First-principles data

Task: estimate the DFT-r2SCAN result for the S_O defect (site 2 of 2) in orthorhombic KSrNb2O6 [Cmmm, orthorhombic] (1 in 18).
Answer: lattice parameter along the a axis 8.387 Å, b-axis length 8.024 Å, cell parameter along the c axis 4.007 Å, mean distance between the dopant and its 2 nearest neighbours 2.282 Å and relative change in mean atomic volume 4.109 %

Q: What does DFT-r2SCAN give for tetragonal LiCuAl2Se4 [I-42m, tetragonal]?
A: The lattice parameter along the a axis is 5.516 Å and the cell parameter along the c axis is 11.62 Å.